Calculated properties

formula, space group, system, theory, remark, ω_max(Γ) [cm^-1]
RuGe2, "C2/m, monoclinic", -0.5% axial strain in the [100] direction, DFT (PBEsol), without LO-TO splitting, 336
ordered AuIn0.5Al0.5Te2, "I-4, tetragonal", -, r2SCAN meta-GGA, without LO-TO splitting, 291
B2 CoAl, Pm-3m, +1.2% shear strain between [110] and [001], DFT (PBEsol), without LO-TO splitting, 349
ordered Cd0.25Hg0.75Te, "P-4m2, tetragonal", -, DFT (PBEsol), without LO-TO splitting, 146
Ba4Pb2BiAsSb2, "Pm, monoclinic", constrained to the Ba4Hg2BiAsSb2 lattice, DFT (PBEsol), without LO-TO splitting, 156
ScInAlN3, "P3m1, trigonal", -2.25% axial strain in the [1-100] direction, DFT (PBEsol), without LO-TO splitting, 674
SrCuRuGe2, "I-4m2, tetragonal", -, HISS, without LO-TO splitting, 244
InGaSTe, P-3m1, -, rVV10, without LO-TO splitting, 247
Sr3BiBr3, Pm-3m, -, r2SCAN meta-GGA, without LO-TO splitting, 152
Y3C, "Immm, orthorhombic", -, PET-OMat-S (machine-learned potential), without LO-TO splitting, 361
KNa2PO3S, "Cm, monoclinic", ε_biax = -0.5% in the (001) plane, DFT (PBEsol), without LO-TO splitting, 1029
LiMgH3, "R3c, rhombohedral", -, r2SCAN+D3(BJ), without LO-TO splitting, 1456